Relaxed structures from a DFT study of interstitial In near the interface of amorphous HfO2 on amorphous In3GaZn2O8

They can include metastable forms and reference structures, such as a clean host or a free molecule. Learned potentials proposed many of the starting structures, and made any amorphous part.

A periodic cell (Ga10Hf40In31O160Zn20, charge +1), relaxed in r2SCAN:
261
Lattice="11 0 0 0 11 0 0 0 26.6804" pbc="T T T"
O 4.348 5.734 0.325
In 1.712 9.246 0.273
O 5.051 0.011 0.515
Ga 0.831 4.076 0.743
O 3.464 8.258 0.72
In 9.624 1.827 0.948
O 10.495 5.385 0.906
Zn 5.024 1.88 1.059
O 0.404 7.771 1.132
O 6.98 5.313 1.42
Zn 6.898 7.402 1.419
O 7.406 9.639 1.476
O 8.85 7.343 1.598
In 9.604 9.391 1.795
O 0.567 2.609 1.921
In 4.831 9.508 1.949
O 0.685 10.198 1.917
In 1.853 0.942 1.975
O 1.926 5.052 1.978
In 3.628 6.505 2.087
Zn 7.193 0.422 2.217
In 8.864 5.26 2.311
O 3.534 2.158 2.397
Zn 5.883 4.126 2.422
Ga 0.715 6.447 2.416
O 9.214 0.403 2.476
O 6.384 2.277 2.47
O 9.114 3.196 2.74
O 5.356 7.612 2.748
O 3.098 10.402 2.948
Zn 2.981 3.791 3.279
O 2.1 7.325 3.317
O 4.556 5.016 3.453
O 5.752 10.717 3.515
O 10.496 5.885 3.671
In 1.527 9.236 3.743
Zn 4.219 0.873 3.801
Zn 7.712 2.417 3.902
O 10.254 9.08 3.902
In 10.927 3.393 3.974
O 7.879 5.627 4.202
O 0.62 1.282 4.275
In 9.903 0.108 4.525
In 5.72 6.587 4.615
In 9.209 7.364 4.647
O 1.794 3.911 4.776
O 7.957 0.678 4.889
O 7.249 8.082 4.875
In 6.584 9.928 5.283
O 3.43 1.374 5.437
O 6.984 3.084 5.597
O 9.716 3.62 5.654
O 3.797 6.9 5.727
Ga 8.026 4.642 5.802
O 1.816 9.242 5.823
In 1.449 1.252 6.221
In 2.52 5.269 6.165
O 6.261 5.495 6.272
O 4.691 9.72 6.338
O 9.88 7.936 6.53
O 10.581 0.082 6.568
Ga 3.337 8.449 6.586
Zn 5.419 3.58 6.733
Ga 4.193 0.444 6.832
In 7.572 1.427 6.858
Zn 0.235 9.229 6.969
O 7.444 10.351 7.149
O 5.526 1.55 7.409
O 3.717 4.138 7.38
O 8.739 5.338 7.414
O 0.946 5.486 7.474
In 10.441 3.982 7.685
O 2.657 0.411 7.834
Ga 9.117 7.075 7.914
O 0.685 2.268 7.953
O 8.922 2.288 8.121
Zn 6.425 6.069 8.059
O 2.907 8.082 8.395
O 6.295 4.093 8.589
In 10.198 0.583 8.671
O 7.519 7.597 8.721
O 0.471 9.757 8.879
Zn 1.375 6.655 8.966
In 6.997 9.748 9.046
Zn 2.061 2.07 9.267
O 10.358 6.967 9.269
Zn 5.302 1.262 9.403
In 4.321 4.447 9.376
In 2.563 9.956 9.427
O 4.742 10.361 9.576
In 7.846 3.262 9.719
O 5.311 6.405 9.684
O 7.147 0.866 9.803
O 3.902 2.472 9.848
O 9.075 9.976 9.77
O 9.85 4.192 9.871
O 2.712 5.607 10.155
Ga 10.528 8.743 10.287
In 3.731 7.388 10.585
O 2.028 0.539 10.656
O 10.044 1.325 10.672
O 1.294 7.822 10.708
Ga 9.751 5.903 10.796
In 6.968 7.127 10.919
O 1.549 3.061 11.104
O 6.522 9.143 11.055
O 7.978 5.365 11.35
O 9.173 7.671 11.323
In 8.362 0.271 11.433
Ga 5.021 10.156 11.55
O 3.405 9.157 11.598
In 10.547 3.105 11.701
Zn 0.554 0.387 11.865
In 3.246 1.903 11.866
O 5.153 1.004 12.048
In 6.341 2.905 11.993
In 2.055 4.858 12.034
O 10.893 9.608 12.09
O 4.085 3.996 12.186
O 10.872 5.23 12.169
O 5.269 6.882 12.413
In 1.528 8.329 12.756
O 7.657 1.668 13.039
O 10.768 1.587 13.185
In 9.288 8.555 13.206
O 8.063 10.168 13.168
Ga 4.772 5.325 13.276
Zn 7.982 5.326 13.302
O 2.539 6.469 13.362
O 2.524 0.915 13.554
O 6.35 4.308 13.648
O 5.275 9.944 13.567
O 1.297 3.871 13.905
O 7.738 7.258 13.945
O 10.879 7.446 13.915
Zn 5.938 8.102 13.87
Hf 6.586 0.425 14.254
O 9.335 4.555 14.404
Hf 0.144 5.533 14.44
Zn 3.48 10.387 14.353
Zn 9.783 0.811 14.727
Hf 1.236 2.002 14.748
O 2.315 8.785 14.698
O 5.266 1.959 15.029
O 4.385 5.356 15.086
Hf 3.184 7.033 15.44
O 0.51 10.982 15.405
O 8.195 0.255 15.5
O 4.984 8.053 15.596
O 10.5 2.454 15.72
Hf 5.868 3.883 15.716
Zn 8.387 6.769 15.696
O 1.584 5.854 15.946
O 2.53 2.46 16.223
O 5.91 10.829 16.231
O 7.538 2.743 16.307
O 10.077 5.964 16.276
O 3.156 10.786 16.283
Hf 9.265 3.871 16.448
O 7.065 5.395 16.354
Hf 1.409 9.775 16.674
Hf 4.415 1.26 16.833
O 7.681 7.995 17.013
Hf 5.836 8.974 17.194
O 4.811 3.414 17.32
O 2.567 7.875 17.312
Hf 7.826 0.903 17.364
O 10.841 8.312 17.377
O 0.141 4.125 17.635
Hf 0.678 6.441 17.714
O 9.525 10.693 17.721
Hf 2.012 3.342 17.928
O 8.634 4.645 18.231
O 9.26 2.09 18.275
Hf 7.08 6.016 18.345
O 5.982 1.283 18.351
O 5.33 7.39 18.382
Hf 9.081 8.82 18.359
O 4.52 9.907 18.532
O 7.256 10.019 18.538
O 1.333 10.687 18.477
O 3.404 1.932 18.665
O 2.219 5.184 18.75
O 0.925 2.135 19.136
Hf 10.519 0.575 19.265
O 5.996 4.847 19.378
Hf 3.633 8.155 19.375
Hf 5.278 3.011 19.458
Hf 10.058 3.684 19.459
O 10.693 5.889 19.521
O 8.346 7.185 19.475
O 1.509 7.717 19.733
O 10.039 9.468 20.025
Hf 5.928 10.704 20.049
Hf 2.541 0.686 20.075
O 6.859 2.462 20.522
O 4.545 1.048 20.726
O 9.854 1.946 20.733
Hf 1.546 5.783 20.667
O 3.647 6.592 20.667
O 2.749 9.709 20.73
O 8.733 4.516 20.751
O 5.119 9.038 20.917
O 0.677 0.182 21.014
O 0.513 3.998 21.044
O 4.308 3.695 21.145
Hf 9.306 6.364 21.15
Hf 0.736 9.077 21.204
O 7.368 10.681 21.387
O 2.326 1.93 21.708
O 0.119 6.985 21.894
Hf 7.509 3.499 22.021
Hf 0.353 2.147 22.096
O 8.041 7.626 22.091
Hf 4.417 5.495 22.221
O 6.427 5.213 22.394
O 2.279 5.644 22.551
Hf 3.928 9.135 22.592
Hf 4.169 2.153 22.656
Hf 8.229 9.539 22.668
O 1.984 8.564 22.827
O 10.242 9.407 22.805
O 4.211 0.035 23.112
O 8.869 5.377 23.095
O 6.202 2.366 23.265
O 8.907 2.618 23.299
O 4.821 7.37 23.284
O 4.043 4.053 23.624
O 0.618 0.674 23.733
O 0.454 3.255 23.821
Hf 7.268 6.598 23.809
Hf 1.357 6.872 23.837
O 7.288 8.657 24.265
O 8.625 10.926 24.264
O 3.221 1.836 24.56
Hf 9.736 4.203 24.551
Hf 7.528 1.708 24.694
Hf 10.517 10.251 24.699
O 6.137 0.187 24.929
O 10.938 5.909 24.912
O 3.752 9.196 24.853
O 5.764 5.791 24.996
O 2.806 6.298 25.06
O 0.589 8.501 25.245
Hf 4.129 0.115 25.258
Hf 1.186 1.891 25.278
O 8.063 3.506 25.519
O 8.403 6.273 25.505
Hf 3.861 4.309 25.593
Hf 4.491 7.376 25.583
Hf 7.287 9.883 26.072
O 10.849 0.566 26.213
O 10.611 3.117 26.199
O 9.296 9.149 26.225
O 5.303 3.143 26.335
O 2.179 3.5 26.298
Zn 6.764 4.688 26.298
Hf 10.034 7.111 26.356
O 2.382 0.302 26.51
O 6.038 8.29 26.55
O 7.922 0.952 26.658

A periodic cell (Ga10Hf40In31O160Zn20, charge +3), relaxed in r2SCAN:
261
Lattice="11 0 0 0 11 0 0 0 26.6804" pbc="T T T"
O 4.361 5.747 0.336
In 1.719 9.242 0.255
O 5.059 0.016 0.52
Ga 0.839 4.074 0.738
O 3.47 8.268 0.733
In 9.637 1.822 0.932
O 10.502 5.381 0.903
Zn 5.016 1.878 1.074
O 0.42 7.767 1.139
O 6.996 5.317 1.418
Zn 6.908 7.4 1.414
O 7.401 9.642 1.48
O 8.858 7.344 1.634
In 9.602 9.395 1.773
In 1.88 0.935 1.947
O 0.591 2.602 1.923
O 0.684 10.204 1.896
O 1.944 5.064 1.953
In 4.841 9.518 1.954
In 3.63 6.525 2.092
Zn 7.184 0.433 2.191
In 8.875 5.236 2.304
O 3.554 2.136 2.445
O 6.405 2.293 2.445
Zn 5.867 4.135 2.385
Ga 0.719 6.434 2.415
O 9.216 0.403 2.454
O 5.367 7.62 2.75
O 9.144 3.182 2.751
O 3.098 10.4 2.958
Zn 2.993 3.802 3.234
O 2.092 7.307 3.358
O 4.569 5.027 3.46
O 5.741 10.73 3.53
O 10.496 5.872 3.662
In 1.505 9.232 3.686
Zn 4.183 0.849 3.875
Zn 7.705 2.434 3.87
O 10.252 9.081 3.898
In 10.968 3.352 3.964
O 7.886 5.606 4.219
O 0.652 1.25 4.297
In 9.905 0.117 4.473
In 5.739 6.583 4.598
In 9.195 7.361 4.569
O 1.809 3.963 4.722
O 7.952 0.671 4.845
O 7.254 8.077 4.899
In 6.578 9.923 5.272
O 3.474 1.279 5.576
O 6.992 3.099 5.591
O 9.744 3.62 5.647
O 3.815 6.965 5.708
Ga 8.057 4.629 5.815
O 1.773 9.406 5.792
In 2.535 5.327 6.07
In 1.493 0.925 6.218
O 6.302 5.519 6.29
O 4.741 9.698 6.431
O 10.505 0.009 6.548
O 9.878 7.76 6.507
Ga 3.288 8.521 6.528
Zn 5.427 3.597 6.723
In 7.617 1.42 6.771
Zn 0.13 9.153 6.914
Ga 4.278 0.409 7.005
O 7.451 10.362 7.165
O 3.73 4.204 7.317
O 0.993 5.467 7.447
O 5.603 1.605 7.45
In 10.612 3.897 7.585
O 8.742 5.132 7.561
O 0.721 2.124 7.905
Ga 9.121 6.918 7.899
O 2.71 0.242 7.961
Zn 6.161 6.172 8.023
O 8.905 2.244 8.113
O 2.742 8.094 8.259
In 10.168 0.594 8.648
O 6.177 4.17 8.677
O 7.521 7.484 8.694
Zn 1.412 6.685 8.916
O 0.26 9.725 8.866
In 6.955 9.571 8.99
Zn 2.126 1.893 9.183
In 4.161 4.474 9.334
O 10.375 6.977 9.265
Zn 5.519 1.511 9.421
In 8.018 3.697 9.411
In 2.38 9.742 9.518
O 5.175 10.611 9.575
O 5.189 6.457 9.702
O 3.885 2.468 9.836
O 10.024 4.201 9.846
O 8.834 10.182 9.83
O 2.619 5.624 10.193
Ga 10.397 8.763 10.28
O 7.099 2.102 10.483
O 1.964 0.443 10.631
O 10.075 1.361 10.656
O 1.291 7.977 10.691
Ga 9.823 5.888 10.776
In 6.947 6.996 10.873
In 3.735 7.234 10.996
O 6.516 8.99 11.041
O 1.562 2.99 11.124
O 7.982 5.177 11.244
O 9.107 7.604 11.289
O 3.492 9.225 11.424
In 8.349 0.524 11.489
Ga 5.129 10.143 11.497
In 10.567 3.099 11.72
In 3.196 1.777 11.803
Zn 0.503 0.376 11.869
O 5.12 0.968 12.107
In 2.053 4.757 12.056
O 10.767 9.611 12.054
In 6.132 2.847 12.229
O 4.18 3.95 12.164
O 10.873 5.225 12.177
O 5.383 6.818 12.442
In 1.419 8.329 12.758
O 2.783 6.49 13.058
O 7.995 10.233 13.097
O 10.722 1.566 13.193
O 7.621 1.763 13.159
In 9.193 8.585 13.157
Ga 4.697 5.339 13.329
Zn 7.968 5.302 13.276
O 2.478 0.873 13.529
O 5.274 9.909 13.547
O 6.326 4.359 13.671
O 10.818 7.421 13.84
O 1.282 3.88 13.911
O 7.754 7.23 13.921
Zn 5.967 8.101 13.874
Hf 6.569 0.394 14.297
Zn 3.48 10.373 14.329
O 9.293 4.507 14.382
Hf 0.064 5.514 14.437
O 2.338 8.731 14.598
Zn 9.779 0.795 14.788
Hf 1.226 1.974 14.758
O 5.241 1.963 15.019
O 4.331 5.353 15.127
O 0.516 10.97 15.405
O 8.189 0.193 15.516
Hf 3.211 7.096 15.504
O 5.023 8.055 15.593
O 10.497 2.446 15.713
Zn 8.35 6.758 15.703
Hf 5.841 3.876 15.757
O 1.549 5.943 15.84
O 2.516 2.432 16.22
O 5.888 10.826 16.224
O 7.509 2.719 16.308
O 10.042 5.94 16.251
O 3.146 10.748 16.253
O 7.043 5.386 16.362
Hf 9.237 3.844 16.462
Hf 1.389 9.784 16.73
Hf 4.393 1.233 16.847
O 7.692 7.996 17.013
Hf 5.851 8.975 17.22
O 4.77 3.401 17.332
O 2.589 7.909 17.291
Hf 7.825 0.895 17.381
O 10.849 8.295 17.374
O 0.158 4.138 17.599
Hf 0.661 6.403 17.69
O 9.538 10.697 17.73
Hf 2.027 3.334 17.932
O 9.261 2.109 18.248
O 8.643 4.655 18.221
O 5.979 1.278 18.349
Hf 7.083 6.019 18.363
O 5.338 7.392 18.385
Hf 9.094 8.818 18.369
O 4.528 9.919 18.528
O 7.261 10.022 18.534
O 1.331 10.7 18.486
O 3.397 1.903 18.663
O 2.218 5.202 18.702
O 0.917 2.151 19.13
Hf 10.514 0.589 19.283
O 6 4.832 19.367
Hf 3.659 8.169 19.422
Hf 5.279 3.001 19.477
Hf 10.073 3.699 19.457
O 10.701 5.899 19.5
O 8.351 7.191 19.48
O 1.541 7.733 19.735
O 10.051 9.473 20.024
Hf 2.543 0.698 20.11
Hf 5.928 10.713 20.061
O 6.868 2.453 20.519
O 4.549 1.055 20.734
O 9.851 1.967 20.723
O 8.735 4.523 20.735
Hf 1.563 5.797 20.66
O 3.664 6.571 20.658
O 2.752 9.728 20.747
O 5.109 9.035 20.912
O 0.67 0.195 21.02
O 0.521 4.013 21.03
O 4.313 3.695 21.151
Hf 9.315 6.366 21.16
Hf 0.742 9.081 21.215
O 7.375 10.672 21.382
O 2.325 1.943 21.723
O 0.136 6.987 21.877
Hf 7.525 3.496 22.018
Hf 0.346 2.161 22.107
O 8.046 7.622 22.091
Hf 4.428 5.496 22.237
O 6.439 5.208 22.395
O 2.287 5.647 22.544
Hf 3.93 9.14 22.617
Hf 4.178 2.161 22.673
Hf 8.236 9.533 22.67
O 1.991 8.566 22.834
O 10.25 9.401 22.802
O 4.223 0.04 23.117
O 8.884 5.375 23.088
O 6.217 2.366 23.262
O 8.929 2.618 23.292
O 4.826 7.373 23.285
O 4.053 4.055 23.636
O 0.619 0.679 23.726
O 0.468 3.266 23.824
Hf 7.279 6.593 23.813
Hf 1.369 6.867 23.841
O 7.298 8.651 24.266
O 8.636 10.921 24.26
O 3.231 1.836 24.566
Hf 9.743 4.207 24.556
Hf 7.544 1.702 24.688
Hf 10.526 10.251 24.695
O 6.148 0.186 24.928
O 10.949 5.909 24.914
O 3.756 9.199 24.861
O 5.772 5.793 24.998
O 2.816 6.297 25.064
O 0.593 8.496 25.244
Hf 4.142 0.119 25.265
Hf 1.196 1.893 25.273
O 8.07 3.499 25.513
O 8.42 6.262 25.506
Hf 3.866 4.318 25.606
Hf 4.503 7.377 25.59
Hf 7.293 9.88 26.069
O 10.862 0.564 26.207
O 10.621 3.116 26.2
O 9.302 9.143 26.228
O 2.191 3.49 26.305
Zn 6.775 4.683 26.294
O 5.3 3.159 26.368
Hf 10.049 7.106 26.358
O 2.393 0.303 26.512
O 6.047 8.29 26.551
O 7.933 0.946 26.652

A periodic cell (Ga10Hf40In31O160Zn20, charge +2, net moment 1 μB), relaxed in r2SCAN:
261
Lattice="11 0 0 0 11 0 0 0 26.6804" pbc="T T T"
O 4.36 5.741 0.326
In 1.721 9.241 0.255
O 5.065 0.006 0.507
Ga 0.835 4.073 0.734
O 3.473 8.262 0.722
In 9.63 1.821 0.932
O 10.496 5.375 0.889
Zn 5.029 1.869 1.073
O 0.423 7.758 1.125
O 6.995 5.309 1.413
Zn 6.907 7.394 1.408
O 7.402 9.643 1.474
O 8.858 7.34 1.599
In 9.604 9.388 1.772
O 0.589 2.599 1.911
O 1.943 5.062 1.945
O 0.687 10.196 1.89
In 1.874 0.933 1.961
In 4.841 9.515 1.952
In 3.634 6.517 2.088
Zn 7.193 0.416 2.236
In 8.877 5.239 2.302
O 9.222 0.398 2.45
O 3.558 2.133 2.435
O 6.413 2.284 2.443
Zn 5.881 4.128 2.402
Ga 0.724 6.436 2.412
O 9.145 3.182 2.737
O 5.37 7.615 2.736
O 3.101 10.396 2.951
Zn 2.998 3.796 3.236
O 2.098 7.311 3.343
O 4.57 5.025 3.452
O 5.741 10.719 3.53
O 10.495 5.878 3.652
In 1.507 9.232 3.695
Zn 4.188 0.847 3.872
Zn 7.716 2.442 3.875
O 10.253 9.072 3.887
In 10.969 3.343 3.963
O 7.885 5.604 4.21
O 0.663 1.239 4.279
In 9.908 0.107 4.477
In 5.738 6.587 4.598
In 9.2 7.357 4.586
O 1.809 3.964 4.715
O 7.955 0.672 4.839
O 7.256 8.081 4.879
In 6.582 9.922 5.284
O 3.478 1.282 5.566
O 6.99 3.102 5.587
O 9.743 3.622 5.638
O 3.817 6.965 5.697
Ga 8.055 4.633 5.815
O 1.781 9.4 5.794
In 2.534 5.328 6.073
In 1.495 0.938 6.218
O 6.302 5.522 6.287
O 4.743 9.698 6.431
O 10.515 0.01 6.542
O 9.88 7.773 6.515
Ga 3.296 8.515 6.535
Zn 5.427 3.599 6.726
In 7.619 1.424 6.773
Zn 0.145 9.155 6.928
Ga 4.278 0.412 6.998
O 7.456 10.365 7.17
O 3.723 4.197 7.317
O 5.602 1.606 7.449
O 0.989 5.481 7.443
In 10.613 3.903 7.585
O 8.745 5.14 7.554
O 0.728 2.132 7.904
Ga 9.123 6.925 7.907
O 2.714 0.249 7.959
Zn 6.162 6.176 8.025
O 8.914 2.253 8.109
O 2.755 8.092 8.268
In 10.171 0.595 8.644
O 6.176 4.176 8.672
O 7.519 7.487 8.697
Zn 1.414 6.689 8.921
O 0.278 9.732 8.872
In 6.953 9.571 8.997
Zn 2.13 1.897 9.189
In 4.159 4.478 9.335
O 10.379 6.986 9.272
Zn 5.512 1.503 9.417
In 8.018 3.699 9.411
In 2.397 9.75 9.523
O 5.16 10.603 9.585
O 5.184 6.463 9.704
O 3.889 2.472 9.848
O 10.029 4.212 9.846
O 8.845 10.167 9.828
O 2.615 5.622 10.207
Ga 10.396 8.771 10.28
O 7.098 2.091 10.472
O 1.975 0.449 10.639
O 10.074 1.355 10.656
O 1.304 7.979 10.698
Ga 9.825 5.892 10.783
In 6.941 6.994 10.876
In 3.726 7.246 10.991
O 1.558 2.99 11.145
O 6.521 8.995 11.058
O 7.98 5.171 11.252
O 9.105 7.603 11.296
In 8.338 0.518 11.479
O 3.489 9.232 11.456
Ga 5.129 10.146 11.507
In 10.554 3.102 11.714
In 3.202 1.782 11.816
Zn 0.498 0.379 11.856
O 5.131 0.969 12.134
In 2.049 4.762 12.07
O 10.768 9.612 12.059
In 6.142 2.861 12.212
O 4.169 3.947 12.185
O 10.874 5.235 12.192
O 5.366 6.819 12.449
In 1.419 8.338 12.767
O 2.764 6.496 13.109
O 8 10.243 13.108
O 10.73 1.567 13.195
O 7.621 1.772 13.162
In 9.189 8.587 13.159
Ga 4.695 5.337 13.337
Zn 7.967 5.301 13.272
O 2.487 0.883 13.548
O 5.275 9.908 13.565
O 6.325 4.359 13.683
O 1.279 3.888 13.933
O 7.748 7.231 13.928
O 10.816 7.433 13.86
Zn 5.964 8.1 13.874
Hf 6.565 0.402 14.289
Zn 3.479 10.373 14.329
O 9.289 4.522 14.399
Hf 0.064 5.523 14.442
O 2.321 8.744 14.626
Zn 9.771 0.796 14.767
Hf 1.22 1.981 14.755
O 5.239 1.967 15.035
O 4.329 5.349 15.139
O 0.509 10.973 15.412
O 8.186 0.207 15.517
Hf 3.205 7.088 15.493
O 5.014 8.05 15.599
O 10.487 2.442 15.718
Zn 8.352 6.757 15.702
Hf 5.84 3.88 15.76
O 1.547 5.939 15.855
O 2.513 2.43 16.225
O 5.89 10.827 16.229
O 7.509 2.728 16.32
O 10.043 5.947 16.266
O 3.149 10.75 16.261
O 7.037 5.394 16.37
Hf 9.241 3.846 16.46
Hf 1.393 9.784 16.715
Hf 4.392 1.235 16.846
O 7.69 7.999 17.012
Hf 5.849 8.975 17.214
O 4.765 3.408 17.34
O 2.588 7.899 17.299
Hf 7.823 0.897 17.379
O 10.849 8.299 17.377
O 0.158 4.134 17.604
Hf 0.665 6.412 17.694
O 9.534 10.697 17.729
Hf 2.028 3.334 17.932
O 8.641 4.651 18.225
O 9.261 2.104 18.255
O 5.977 1.279 18.351
Hf 7.082 6.018 18.364
O 5.34 7.393 18.389
Hf 9.092 8.818 18.365
O 4.526 9.916 18.529
O 7.26 10.022 18.536
O 1.33 10.697 18.484
O 3.397 1.905 18.666
O 2.219 5.2 18.71
O 0.918 2.147 19.131
Hf 10.516 0.586 19.278
O 5.998 4.835 19.373
Hf 3.653 8.167 19.411
Hf 5.277 3.002 19.474
Hf 10.072 3.695 19.455
O 10.7 5.895 19.503
O 8.353 7.19 19.478
O 1.534 7.729 19.733
O 10.047 9.472 20.024
Hf 2.541 0.693 20.104
Hf 5.928 10.711 20.057
O 6.867 2.455 20.517
O 4.548 1.055 20.732
O 9.852 1.962 20.724
O 8.736 4.52 20.734
Hf 1.561 5.793 20.659
O 3.661 6.576 20.659
O 2.752 9.722 20.741
O 5.112 9.035 20.912
O 0.671 0.19 21.017
O 0.52 4.01 21.031
O 4.307 3.696 21.147
Hf 9.315 6.363 21.157
Hf 0.74 9.079 21.211
O 7.374 10.674 21.38
O 2.324 1.94 21.719
O 0.134 6.985 21.878
Hf 7.523 3.498 22.016
Hf 0.346 2.157 22.106
O 8.046 7.621 22.086
Hf 4.426 5.496 22.233
O 6.436 5.209 22.39
O 2.287 5.645 22.543
Hf 3.931 9.138 22.611
Hf 4.176 2.159 22.668
Hf 8.238 9.533 22.664
O 1.992 8.564 22.828
O 10.252 9.397 22.798
O 4.217 0.038 23.111
O 8.881 5.373 23.082
O 6.214 2.366 23.255
O 8.929 2.617 23.286
O 4.828 7.371 23.28
O 4.052 4.054 23.63
O 0.619 0.678 23.723
O 0.467 3.264 23.82
Hf 7.277 6.594 23.81
Hf 1.368 6.867 23.839
O 8.638 10.922 24.247
O 7.298 8.653 24.258
O 3.23 1.835 24.56
Hf 9.742 4.206 24.552
Hf 7.544 1.699 24.681
Hf 10.524 10.249 24.694
O 6.147 0.185 24.916
O 10.948 5.907 24.906
O 3.759 9.197 24.853
O 5.772 5.789 24.993
O 2.815 6.297 25.057
O 0.595 8.496 25.237
Hf 4.14 0.117 25.26
Hf 1.194 1.888 25.273
O 8.064 3.501 25.501
O 8.419 6.26 25.494
Hf 3.866 4.312 25.602
Hf 4.503 7.374 25.587
Hf 7.29 9.885 26.069
O 10.861 0.559 26.203
O 10.616 3.11 26.191
O 9.299 9.144 26.217
O 2.185 3.493 26.294
Zn 6.768 4.676 26.294
O 5.297 3.146 26.356
Hf 10.045 7.105 26.354
O 2.394 0.303 26.506
O 6.052 8.284 26.54
O 7.937 0.946 26.634
